| crystal | symmetry | system | theory | result |
|---|---|---|---|---|
| YGa2Al2N5 | Cm | - | PET-OMAD-S+D3(BJ) (machine-learned potential) | ΔH_f -1.02 eV atom⁻¹ |
| MnFeCoGe | F-43m | - | optB88-vdW | N(E) within ~0.2 eV of E_F 0.630 states/eV per atom; Fermi-surface average of v_F 1.576 10⁵ m/s; spin polarization around the Fermi energy 89.91 %; maximum atom-resolved spin moment 2.677 Bohr magnetons |
| PtCo₂Nb | P4/mmm | on the lattice of NbCo2Ni | DFT-PBEsol | N(E) within ~0.2 eV of E_F 0.619 states/eV per atom; Fermi-surface average of v_F 3.037 10⁵ m/s; spin polarization around the Fermi energy -9.07 %; maximum atom-resolved spin moment 0.316 Bohr magnetons |
| Ga2TeS | P4/mmm | - | DFT-PBEsol | N(E) within ~0.2 eV of E_F 0.320 states/eV per atom; Fermi-surface average of v_F 9.400 10⁵ m/s |